Calculated properties

Crystal	System	Method	Remark	Fermi-contact hyperfine coupling a for silicon-29 [MHz]	Anisotropic ²⁹Si hyperfine constant b (A∥ = a + 2b) [MHz]
Si	Mn at an interstitial site (Mn_i), charge 0, spin 3/2, about C3v symmetry, nucleus: Si with 4 Si at 2.34 to 2.42 Å and 1 Mn at 2.43 Å, 2.43 Å from the atom with the most spin, mean of 3 alike	DD-PBE0 on HSE06 geometries	the isotropic part lacks core polarization	17.0	1.80